Sc3AlO6 (space group R-3) by r²SCAN => elastic shear modulus 95 GPa, elastic modulus (E) 246 GPa
Al4Rh2O9 (space group P-3c1), temperature: 300, grain: 200 by r²SCAN => c-axis lattice thermal conductivity at 300 K from the Boltzmann transport equation with r2SCAN 24.53 W/mK
strontium peroxide (SrO2) (space group C2/c) by HSE => theoretical lowest direct bandgap 5.31 eV
Ca5La3Cu8O16 (space group P4/mmm) by r²SCAN => ΔR between polarizations at 633 nm 9 points, ⟨ε2^inter⟩ (λ = 800–2500 nm) 0.1, average C_abs/V of a small sphere in water (λ = 700–1350 nm) 28.1 μm² per μm³, average C_abs/V of a small sphere in water (λ = 400–700 nm) 11.4 μm² per μm³
Hf6MoN7 (space group R-3) by r²SCAN => E_f -1.67 eV/atom
Na3CaB6C6 (space group P312) by r²SCAN => E_f -0.15 eV/atom
Cs4BeBiSb (space group R3m), temperature: 300 by r2SCAN+rVV10 => maximum directional lattice thermal conductivity at 300 K from the Boltzmann transport equation with r2SCAN 0.47 W/mK, Tr(κL)/3 of the isotopically pure material at 300 K (BTE, r2SCAN functional) 0.47 W/mK, four-phonon scattering fraction for heat-carrying modes at 300 K from the Boltzmann transport equation with r2SCAN 16.3 %, phonon MFP at 50% of cumulative κL at 300 K from the Boltzmann transport equation with r2SCAN 14.1 nm, κph,a (300 K, r2SCAN BTE) 0.47 W/mK, lattice thermal conductivity along the b axis at 300 K (BTE, r2SCAN) 0.47 W/mK
Zr3RhIr2In3 (space group P-62m) by r²SCAN => elastic shear modulus 60 GPa, elastic modulus (E) 160 GPa
Tm5Pb2Ge2 (space group Cmce) by r²SCAN => electron–phonon coupling constant times mean square phonon energy in r2SCAN 50 meV², r2SCAN logarithmically averaged phonon energy ħω_log 10.0 meV
NbSi2P4 (space group R3m), spin-orbit: if heavy by r²SCAN => ω_log (r2SCAN, with any SOC correction) 11.4 meV, clean-limit London penetration depth (r2SCAN, with any spin-orbit correction) 154 nm, r2SCAN superconducting coherence length in the clean limit, including any spin-orbit correction 13 nm, superconducting gap variation across the Fermi surface (r2SCAN, SOC-corrected where applicable) 83 %, r2SCAN λ⟨ω²⟩ with spin-orbit correction where applied 433 meV²
Sr7LaTa6V2O24 (space group R3) by r²SCAN => hyperbolic bandwidth 0.32 eV, metric chroma (C*) 33, lightness in CIE L*a*b* colour space 40, CIELAB a* 23, b* 24, minimum plasma frequency over polarization directions 0.65 eV
Ni6ZrO8 (space group Fm-3m), temperature: 300 by r²SCAN => maximum directional lattice thermal conductivity at 300 K from the Boltzmann transport equation with r2SCAN 34.97 W/mK, Tr(κL)/3 of the isotopically pure material at 300 K (BTE, r2SCAN functional) 38.00 W/mK, four-phonon scattering fraction for heat-carrying modes at 300 K from the Boltzmann transport equation with r2SCAN 4.5 %, phonon MFP at 50% of cumulative κL at 300 K from the Boltzmann transport equation with r2SCAN 196.5 nm, κph,a (300 K, r2SCAN BTE) 34.97 W/mK, lattice thermal conductivity along the b axis at 300 K (BTE, r2SCAN) 34.97 W/mK
SrLa3Mn4Sn4 (space group P4/nmm), double counting: fixed, bands: r2scan, kelvin: 600, wavelength: 5000 by r2SCAN+DMFT at 600 K with a fixed double counting => energy gap of the paramagnetic phase in the DMFT optical-response calculation 0.0 eV, R(5000 nm) from DMFT 72 %, α_DMFT(λ = 5000 nm) 15.0 per μm, ∫σ_DMFT(ω)dω/∫σ_band(ω)dω for ħω below 0.5 eV 51 %, DMFT solar absorptance of a flat surface 53 %, light transmittance τv (metal film, thickness 10 nm, DMFT) 32 %
tetragonal perovskite barium titanate by r2SCAN+rVV10 => theoretical Kane energy at the minimum direct band gap 1.68 eV
ScNb3Se6 (space group P6_322) by r2SCAN+rVV10 => volume per atom 21.2 Å³ per atom
CuAlTe2 (space group I-42d) by full matrix elements in PBEsol, on HSE06's bands => μh from full matrix elements 330 cm² V⁻¹ s⁻¹
Na2SbBr5 (space group C2) by r2SCAN+rVV10 => E_f -1.19 eV/atom
LiBaP (space group P63/mmc) by r2SCAN+rVV10 => volume per atom 25.4 Å³ per atom
ordered Ge0.5Si0.5O2 (space group I-4) by G0W0@r2SCAN => G₀W₀ valence-band complexity factor 2.1, single-shot GW effective mass of holes in the lightest direction 9.68 m₀, hole mass mh at the G_0W_0 level (max. over directions) 10.04 m₀, assured Fermi surface complexity factor for holes from G0W0 2.1, assured hole density-of-states effective mass (G0W0) 9.74 m₀
LuB3O6 (space group Cc) by r²SCAN => E_f -2.88 eV/atom
Ag2Au (space group Immm), (015) facet by r²SCAN => surface energy 0.98 J/m2
LiAlGe6 (space group P-1), (12-1) facet by r2SCAN+rVV10 => surface energy 1.15 J/m2
Ba2GeS4 (space group Pnma) by HSE => theoretical band gap 3.38 eV
KLu2CuO4 (space group P-3m1) by r²SCAN => magnetization M 0.00 μ_B/atom